First-principles data

crystal & case & theory & remark & ¹¹⁵In quadrupolar coupling constant C_Q [MHz] \\
\hline
amorphous InGaZnO4 & In atom (bonded to 4 O and 1 H; to 5 O without the defect; 2.00 Å from the defect) at interstitial H (charge -1; as H on metal; nearest metals Ga at 1.8 Å, In at 2.0 Å, Zn at 2.3 Å, Ga at 2.9 Å and In at 3.2 Å) & LAK on r²SCAN geometries & such values missed their lab check, which had only other elements; a learned potential made the glass; usually not the lowest form at this charge; includes a lasting rearrangement of the glass & 282 \\
amorphous oxide with a metal composition of In:Ga:Zn = 3:1:1 & In atom (bonded to 6 O at 2.10 to 2.44 Å), pristine, quenched model 1 & HSE06 on r²SCAN geometries & such values missed their lab check, which had only other elements; a learned potential made the glass & 125 \\
amorphous oxide with a metal composition of In:Ga:Zn = 3:1:2 & In atom (bonded to 5 O at 2.07 to 2.21 Å), pristine, quenched model 1 & r²SCAN with semicore states & such values missed their lab check, which had only other elements; a learned potential made the glass & -141 \\
amorphous oxide with a metal composition of In:Ga:Zn = 5:1:3 & In atom (bonded to 5 O at 2.08 to 2.31 Å), pristine, quenched model 3 & r²SCAN with semicore states & such values missed their lab check, which had only other elements; a learned potential made the glass & 199 \\